Calculated properties

Bi6GeSe2Te3 [C2/m, No. 12] by DFT (PBEsol) => density of states within about 0.4 eV of the Fermi level 0.503 states/eV per atom
Y2SbTe [Fd-3m] by DFT (PBEsol) => density of states within about 0.4 eV of the Fermi level 0.391 states/eV per atom